beta-gallia (C2/m), complex formed by the oxygen vacancy and a beryllium atom occupying a gallium lattice site, charge 0, spin 1/2, on the Ga site with 4 O at a mean 1.84 Å and the O site with 3 Ga at a mean 1.91 Å, about Cs symmetry, nucleus: Ga with 4 O at 1.83 to 1.86 Å, 3.31 Å from the atom with the most spin, mean of 2 alike by PBEsol on HSE06 geometries (remark: this charge is never the stable one; the isotropic part lacks core polarization) -> isotropic hf interaction constant a of ⁶⁹Ga 104 MHz, anisotropic part (A∥ − a_iso)/2 of the ⁶⁹Ga hyperfine interaction 1.38 MHz
wurtzite gallium(III) nitride (P63mc), complex formed by a fluorine interstitial defect and a boron atom occupying a gallium lattice site, charge 0, spin 1/2, about Cs symmetry, nucleus: Ga with 4 N at 1.94 to 1.96 Å, 2.97 Å from the atom with the most spin, mean of 2 alike by PBEsol on HSE06 geometries (remark: the isotropic part lacks core polarization) -> isotropic hf interaction constant a of ⁶⁹Ga -1.39 MHz, anisotropic part (A∥ − a_iso)/2 of the ⁶⁹Ga hyperfine interaction 0.70 MHz